| formula | space group | system | functional | remark | electronic density of states near the Fermi level (within about 0.4 eV) [states/eV per atom] |
|---|---|---|---|---|---|
| pyrite IrSe2 | - | - | GGA-PBEsol | - | 0.700 |
| MgZn2As2P4 | P-42m | - | LDA | - | 0.249 |
| Hf2ZrAl intermetallic | Pmm2 | Ti_Al, with 12.5% titanium | GGA-PBEsol | - | 0.950 |
| GaAlBi2 intermetallic | P3m1 | neutral Al_i, 36-site supercell | r²SCAN | doubtful | 0.127 |
| Hf2Ti3N5 (hafnium titanium nitride) | R-3m | - | GGA-PBEsol | - | 0.370 |
| LaTiSi2 | Pmc21 | Nb substituting for Ti, 25% Nb | GGA-PBEsol | - | 0.697 |
| Hf2InC MAX phase | - | neutral C_i, 32-site supercell | LDA | - | 0.359 |
| ZrSnTe4 (zirconium tin telluride) | P2/m | neutral Sn_Te (next to 2 Sn and 1 Zr), 24-site supercell | r²SCAN | - | 0.351 |